Computed values

Crystal & Symmetry & System & Functional & Result \\
\hline
trigonal In2Al4NSb5 & P3m1 & at 3 GPa & PBEsol & lattice constant a 4.176 Å; lattice constant c 20.82 Å; density 5.074 g/cm³; mean distance to the nearest neighbour 2.479 Å; shortest distance from Al to its first shell of neighbours 1.843 Å; longest distance from Al to its first shell of neighbours 2.634 Å \\
tetragonal Mg2GeSiN4 & I-4 & at 10 GPa & PBEsol & lattice constant a 4.610 Å; lattice constant c 7.958 Å; density 4.033 g/cm³; mean distance to the nearest neighbour 1.826 Å \\
orthorhombic ordered GeS0.5Se0.5 & Pmn21 & - & rev-vdW-DF2 & lattice constant a 3.787 Å; lattice constant b 10.82 Å; lattice constant c 4.354 Å; density 4.772 g/cm³; mean distance to the nearest neighbour 2.514 Å \\
InGaAlAs3 & Imm2 & -0.5% uniaxial strain along [010] & PBE & lattice constant a 4.161 Å; lattice constant b 4.145 Å; lattice constant c 17.72 Å; density 4.741 g/cm³; mean distance to the nearest neighbour 2.523 Å; shortest distance from In to its first shell of neighbours 2.635 Å \\